Simulation summary

Crystal & Symmetry & System & Functional & Result \\
\hline
zircon-type LuVO4(100) surface & - & top layer O, then LuVO2, from the bulk band edges & DFT-HSE06 & IP 8.82 eV \\
CoW2Cl10 & Cc & - & r2SCAN+U+rVV10 & heat of formation -1.00 eV/atom \\